DFT results

Crystal & Symmetry & Functional & Theoretical energy gap [eV] \\
\hline
cubic HfRb$_{2}$F$_{6}$ & Fm$\bar{3}$m & HSE06 & 9.16 \\